Task: estimate the PET-MAD-S 1.6 (machine-learned potential) result for Ba₂CaNbO₆ (space group C2/m) (-3% uniaxial strain along [100]).
Answer: lowest zone-centre optic mode frequency (negative when imaginary) -25.28 cm-1

Q: What does GGA-PBEsol give for Ca₄PdZn (space group P4/mmm)?
A: The incompressibility is 30 GPa.

Q: What does DFT-LDA give for Sn2SiGe2 (space group R3m) (at 8 GPa)?
A: The calculated energy band gap is 0.00 eV.

Q: What does r²SCAN give for HgCd4SeTe4 (space group R3m) (-0.75% biaxial strain in the (0001) plane)?
A: The strain along the (0001) plane normal is 0.624 %.

Q: What does HSE give for CaMg₃Te₄ (space group P4̄3m)?
A: The calculated energy band gap is 3.18 eV.

Task: estimate the rVV10 result for CLaSi₂W₂ (space group P4/mmm).
Answer: electronic density of states near the Fermi level (within about 0.2 eV) 0.430 states/eV per atom

Q: What does GFN1-xTB (tight binding) give for Al₄As₄Ga₄P₃Sb (space group Pm)?
A: The Voigt–Reuss–Hill shear modulus is 30.70 GPa, the Young's modulus (Voigt–Reuss–Hill average) is 79.58 GPa, the highest Gamma-point phonon wavenumber of the calculated cell is 409.0 cm-1, the alloy formation enthalpy from the Pm parent compounds Ga₈P₃As₄Sb and Al₈P₃As₄Sb is -35.76 meV/atom, the VRH Poisson's ratio is 0.296 and the empirical-model Hv is 4.636 GPa.

Q: What does evGW0@PBEsol give for Al₂Br₄ClI (space group P1)?
A: The calculated minimum vertical band gap is 5.470 eV.

Q: What does r²SCAN give for FrLuS₂ (space group P6₃/mmc)?
A: The ε(0) is 12.0.

Q: What does r²SCAN give for ScMgAu2 (space group P4/mmm)?
A: The volumetric mass density is 10.38 g/cm^3, the ⟨dNN⟩ is 2.888 Å, the lattice constant a is 3.301 Å, the c is 6.802 Å and the average distance from the Sc site to its 14 nearest neighbors is 3.079 Å.

Task: estimate the GGA-PBEsol result for GeN₈Sn₃Zn₄ (space group P1).
Answer: incompressibility 154 GPa

Q: What does GGA-PBEsol give for CaSSe₂Sr₂ (space group C2/c)?
A: The average volume per atom is 27.2 Å³ per atom.

Task: estimate the MACE-MPA-0 (machine-learned potential) result for HfN₄Ta₄Zr₃ (space group I4mm).
Answer: ΔEf -1.17 eV/atom

Task: estimate the r²SCAN result for Cu₂HfS₂Te₂Zn (space group Fmm2) (at 4 GPa).
Answer: lowest zone-centre optic mode frequency (negative when imaginary) -27.54 cm-1

Q: What does r²SCAN give for ScInN2 (space group I41/amd) (+0.75% biaxial strain in the (001) plane)?
A: The calculated energy band gap is 1.96 eV.

Q: What does HSE give for SbSc₂Sn (space group R3̄m) (on the lattice of Sc2SnAs)?
A: The calculated energy band gap is 0.00 eV.

Q: What does r2SCAN-L give for LiNaRb₂S₂ (space group P4̄m2)?
A: The ΔEf is -1.28 eV/atom.

Q: What does HSE give for AlN₄Sc₂Y (space group P4mm)?
A: The calculated energy band gap is 1.02 eV.

Task: estimate the HSE result for Cl₅K₂OW (space group I4mm).
Answer: average volume per atom 26.6 Å³ per atom

Q: What does r²SCAN give for CdCu₂GeSe₂Te₂ (space group Fmm2)?
A: The lowest zone-centre optic mode frequency (negative when imaginary) is 43.75 cm-1, the average lattice thermal conductivity at room temperature is 3.749 W/(m K) and the average lattice thermal conductivity of the isotopically pure crystal at room temperature is 3.789 W/(m K).

Task: estimate the HSE12s result for Si₆TaTiW (space group Fmm2).
Answer: calculated energy band gap 0.00 eV

Q: What does MACE-MPA-0 (machine-learned potential) give for NbScSn (space group P4/nmm) (remark: without LO-TO splitting)?
A: The ω_max(Γ) is 209 cm-1.

Task: estimate the HISS result for Ca₄GaInIr₂N₂ (space group I4/mmm).
Answer: incompressibility 83 GPa

Q: What does r2SCAN+D3(BJ) give for Al₂In₄P₃Sb₃ (space group P3m1) (+1.6% uniaxial strain along [11-20], other dimensions held)?
A: The strain energy is 2.121 meV/atom and the uniaxial stress (tension positive) is 1.576 GPa.